Calculated properties

compound	space group	case	functional	electron band mass [m_0]
BaCaF4	R-3m	+0.75% biaxial strain in the (11-20) plane	PBE+D3	0.51
Al6P2As3Sb	Cm	on the lattice of Ga6P2As3Sb	PBE	0.33
In2GeSiO7	Cm	+3.6% biaxial strain in the (001) plane	r²SCAN	0.31
PbZnTe2	P63mc	-	r²SCAN+rVV10	0.23